Formula  Functional  Remark  Result
Ta (110) deposited on rock salt-structured LiCl (001)  r2SCAN+rVV10 with HSE06 band edges  -  electron Schottky barrier 3.41 eV
Ga (100)/SrSn (010) interface  r2SCAN+rVV10  -  work of separation W_sep 1.11 J/m^2; d_min (film–substrate) 2.99 Å; contact potential difference (CPD) 2.40 eV
GaN with an a-Pr0.6Ti0.4O1.03N0.44 overlayer  DFT (r2SCAN)  a learned potential made the glass  ρ (insulator) 5.390 g/cm³; insulator ε∞ 4.940
Ti5Si3 (0001)/GaP (111)B interface  r2SCAN+rVV10  -  d_min (film–substrate) 2.39 Å; interfacial dipole -2.52 eV
TiNi3–Ga2AsSb (001) interface  DFT (r2SCAN)  -  interface energy E_int 1.16 J/m^2
hexagonal C (0001)/InGaZnO4 (11-20) interface  r2SCAN+rVV10  -  d_min (film–substrate) 3.02 Å; interfacial dipole -0.46 eV
interface of SrTiO3 with Ba0.5Pb0.5TiO3, coherently strained to (001)-oriented SrTiO3  a dielectric-dependent hybrid + spin-orbit coupling  this method failed a lab check: barrier for electrons  CBO (Ba0.5Pb0.5TiO3 relative to SrTiO3) -0.191 eV
P42/mnm MoO2(100) on Fm-3m Na2S(110)  r2SCAN+rVV10 with HSE06 band edges  this method failed a lab check: a barrier's change between two metals on one substrate  electron Schottky barrier 2.02 eV; hole Schottky barrier 1.57 eV
crystalline MoNbC2 deposited on a-HfSiO4, with 2 interfacial O atoms per nm²  DFT (r2SCAN)  a learned potential made the glass  vacuum work function of the separated metal slab 5.478 eV; unrelaxed work of adhesion 1.657 J/m^2
P-4m2 InGaP2(100) [zincblende (110)] on Fddd Sc2Te3(001)  r2SCAN+rVV10  -  work of separation W_sep 1.05 J/m^2; d_min (film–substrate) 2.67 Å; interfacial dipole 0.29 eV
amorphous Si0.7Y0.3O1.85 on GaAs  dielectric-dependent PBE0  a learned potential made the glass; this method failed its lab check  theoretical dielectric film band gap (Eg) 7.811 eV
YSe (100)/Sr3V2O8 (0001) interface  r2SCAN+rVV10  -  d_min (film–substrate) 2.17 Å; interfacial dipole 2.16 eV
Mg2Au–AlN (000-1) interface  r2SCAN with HSE06 band edges  this method failed its lab check  electron Schottky barrier 2.19 eV; hole Schottky barrier 3.42 eV
Td-MoTe2–1L TiS3 interface  r2SCAN+rVV10 with HSE06 band edges  this method failed a lab check: a barrier's change between two contacts, against spectra  electron Schottky barrier 0.319 eV; hole Schottky barrier 0.796 eV
PdSn4–Si (110) interface  DFT (r2SCAN)  -  interface energy E_int 0.60 J/m^2
Si with an a-Mg0.6Ba0.4O overlayer  DFT (r2SCAN)  a learned potential made the glass; this method failed its lab check  ρ (insulator) 4.211 g/cm³; insulator ε∞ 3.253
Nb3Sn (110)/InSb (110) stack  r2SCAN+rVV10 with HSE06 band edges  this method failed a lab check: a barrier's change between two metals on one substrate  electron Schottky barrier -0.36 eV; hole Schottky barrier 0.45 eV
NbRu (101)/KLaO2 (10-14) stack  r2SCAN+rVV10 with HSE06 band edges  this method failed a lab check: a barrier's change between two metals on one substrate  electron Schottky barrier 1.50 eV; hole Schottky barrier 3.63 eV
P63mc MoN(10-10) on Pm-3m LuMg(100)  r2SCAN+rVV10  -  work of separation W_sep 3.54 J/m^2; d_min (film–substrate) 2.19 Å; contact potential difference (CPD) 1.00 eV
CaIn2P2 (10-10)/AlInAs2 (100) [zincblende (110)] interface  r2SCAN+rVV10  -  work of separation W_sep 0.86 J/m^2; d_min (film–substrate) 2.37 Å; interfacial dipole -1.18 eV
TiGe2 (111)/Pr2O2Te (102) interface  r2SCAN+rVV10  -  d_min (film–substrate) 1.97 Å; interfacial dipole 1.53 eV
ZrGeO4 (001) covered by SrN2O6 (100)  r2SCAN+rVV10 with HSE06 band edges  -  VBO (SrN2O6 relative to ZrGeO4) -0.40 eV; CBO (SrN2O6 relative to ZrGeO4) -0.44 eV
Ir4Si5 (100)/SrTe (100) stack  r2SCAN+rVV10 with HSE06 band edges  this method failed a lab check: a barrier's change between two metals on one substrate  electron Schottky barrier 1.07 eV; hole Schottky barrier 1.12 eV
LaGa2 (10-12)/tetragonal BaTiO3 (100) interface  r2SCAN+rVV10  this method failed a lab check: work of separation  work of separation W_sep 2.17 J/m^2
Al (110)/cubic ZnS (110) interface  r2SCAN+rVV10  this method failed a lab check: work of separation  work of separation W_sep 0.65 J/m^2
V2C–AlSb (001) interface  r2SCAN with HSE06 band edges  this method failed its lab check  electron Schottky barrier 0.99 eV; hole Schottky barrier 0.58 eV
interface of Al0.75Ga0.25As0.8125Sb0.1875 with InAlAs (18.75% In), coherently strained to (001)-oriented InP  HSE06 + spin-orbit coupling  -  CBO (In0.1875Al0.8125As relative to Al0.75Ga0.25As0.8125Sb0.1875) -0.009 eV; VBO (Al0.75Ga0.25As0.8125Sb0.1875 relative to In0.1875Al0.8125As) 0.271 eV; theoretical band gap Eg of Al0.75Ga0.25As0.8125Sb0.1875 1.491 eV; theoretical band gap Eg of In0.1875Al0.8125As 1.753 eV
Mg(0001) on Sr-ended SrHfO3(101) (orthorhombic perovskite structure)  r2SCAN+rVV10  -  interfacial separation 2.67 Å
interface of Ca0.5Pb0.5ZrO3 with KNbO3, coherently strained to (001)-oriented LaAl0.5Y0.5O3  a dielectric-dependent hybrid + spin-orbit coupling  -  VBO (Ca0.5Pb0.5ZrO3 relative to KNbO3) 0.890 eV; theoretical band gap Eg of Ca0.5Pb0.5ZrO3 4.307 eV; theoretical band gap Eg of KNbO3 2.857 eV
LaOF (001)/WN (10-10) interface  r2SCAN+rVV10  an idealized interface; this method failed its lab check  inverse interfacial capacitance density at fixed ionic positions 0.5 m²/F; clamped-ion EOT penalty 0.2 Å
Pnma CaSnO3(001) on R3m BaTiO3(11-20)  r2SCAN+rVV10 with HSE06 band edges  -  VBO (CaSnO3 relative to BaTiO3) -0.13 eV; CBO (CaSnO3 relative to BaTiO3) 0.41 eV
interface of AlGaN (37.5% Al) with AlGaN (6.25% Al), coherently strained to (0001)-oriented AlN  HSE06 + spin-orbit coupling  this method failed a lab check: barrier for holes  VBO (Al0.375Ga0.625N relative to Al0.0625Ga0.9375N) -0.307 eV